When Ca₂ScSbO₆(001) surface [P2₁/c, #14] is calculated with DFT-r2SCAN, the γ_surf is 1.4 J/m^2.
We ran DFT-r2SCAN on Mn₂Co₄GeAs(112) surface [P4/mmm, #123] and found that its γ_surf is 1.9 J/m^2.
We ran r2SCAN+rVV10 on the (331) surface of FeCoRuSi [F-43m] and found that its γ_surf is 2.9 J/m^2.
When ZrP₂O₅F₄(100) surface [P2₁/m, #11] is calculated with r2SCAN+rVV10, the γ_surf is 0.1 J/m^2.
When the (100) surface of C15 CaNi2 [Fd-3m] is calculated with DFT-r2SCAN, the γ_surf is 1.3 J/m^2.
When Rb₃UTe₄(100) surface [P2/c, #13] is calculated with r2SCAN+rVV10, the γ_surf is 0.3 J/m^2.
We ran r2SCAN+rVV10 on Na₄CdO₃(010) surface [Cc, #9] and found that its γ_surf is 0.8 J/m^2.
When Be₇B₂C₃(0001) surface [P6₃mc, #186] is calculated with DFT-r2SCAN (remark: may be polar), the γ_surf is 1.5 J/m^2.
We ran DFT-r2SCAN on the (11-20) surface of wurtsalt ZnZrN2 [P3m1] and found that its γ_surf is 1.6 J/m^2.
When KLi₂AlSi₄O₁₀F₂(001) surface [C2, #5] (another cut of the same face) is calculated with r2SCAN+rVV10 (remark: may be polar), the γ_surf is 1.2 J/m^2.
We ran r2SCAN+U on InCr₂W₂O₃F₉(11-26) surface [R32, #155] (remark: may be polar) and found that its γ_surf is 1.1 J/m^2.
We ran DFT-r2SCAN on PtTiO₄(110) surface [Cmmm, #65] and found that its γ_surf is 1.6 J/m^2.
When the (101) surface of CoZn [P4/mmm] is calculated with DFT-r2SCAN, the γ_surf is 1.5 J/m^2.
When the (10-13) surface of HfNbMn4 [P63mc] is calculated with DFT-PBEsol, the γ_surf is 3.1 J/m^2.
We ran DFT-r2SCAN on dhcp FeH(10-12) surface [P6₃/mmc, #194] and found that its γ_surf is 1.0 J/m^2.
When FeMoF₆(01-11) surface [P-3m1, #164] is calculated with r2SCAN+U (remark: may be polar), the γ_surf is 0.7 J/m^2.
We ran DFT-r2SCAN on Sc₄O₅(001) surface [I4/m, #87] and found that its γ_surf is 1.1 J/m^2.
When Ca₂MnAl₃(110) surface [P4₃32, #212] is calculated with DFT-r2SCAN, the γ_surf is 1.1 J/m^2.
We ran DFT-PBEsol on the (01-12) surface of Sc3HfIrPt3BiSb3 [R3m] (remark: may be polar) and found that its γ_surf is 1.5 J/m^2.
We ran r2SCAN+rVV10 on HgCdGeSiP₄(114) surface [I-4, #82] and found that its γ_surf is 0.9 J/m^2.
We ran DFT-r2SCAN on Cs₄Fe₂Mo₂O₁₁(100) surface [P2₁/m, #11] (remark: perhaps lowered by a distortion) and found that its γ_surf is 0.2 J/m^2.
We ran DFT-r2SCAN on CrFe₂P₃(100) surface [P2₁/c, #14] and found that its γ_surf is 1.5 J/m^2.
When Pd₇B₃(11-21) surface [P6₃mc, #186] is calculated with DFT-r2SCAN, the γ_surf is 1.6 J/m^2.
We ran DFT-r2SCAN on the (121) surface of CeReRuB6 [Imm2] and found that its γ_surf is 1.9 J/m^2.